r²SCAN gives a chlorine substitutional on oxygen (Cl_O) in Ca₄Bi₂O (calcium bismuth oxide) (space group No. 139) (1 of 5 replaced) a cell length a of 4.798 Å, a unit-cell edge length c of 16.70 Å, a ⟨d_NN⟩ (dopant site, 4-fold coordination) of 2.657 Å and a relative change in mean atomic volume of 3.828 %.

r²SCAN gives TiCo₄Pt intermetallic (space group No. 216) (remark: doubtful) a cell length a of 6.665 Å.

r²SCAN gives a phosphorus substitutional on oxygen (P_O) in LaGaOS₂ (space group No. 57) (1 of 8 replaced) a cell length a of 5.757 Å, a b of 11.57 Å, a unit-cell edge length c of 5.780 Å, a ⟨d_NN⟩ (dopant site, 2-fold coordination) of 2.255 Å and a relative change in mean atomic volume of 3.606 %.

r²SCAN gives Al substituting for Si (next to 1 Ge and 3 Si) in Si2GeSn (space group P2/m) (1 in 16) a cell length a of 7.051 Å, a b of 4.063 Å, a unit-cell edge length c of 7.169 Å, a ⟨d_NN⟩ (dopant site, 4-fold coordination) of 2.509 Å and a relative change in mean atomic volume of 0.389 %.